Computed values

[DFT (PBEsol)] α-cristobalite SiO2(101) with 4.9 single silanols per nm², band of the symmetric C-H stretch of CH3 bonded to C (2 modes per cell) at the reacting site after the step O-HfCl3* + iPrOH → O-HfCl2(OiPr)* + HCl (earlier: HfCl4 binds at O-H and loses Cl as HCl), 1.6 nm² cell (remark: not checked against measurements; another conformer than in r2SCAN+rVV10; the product may have lower forms; rough, from few k-points): infrared intensity (per cell, summed over both in-plane directions) = 21 km/mol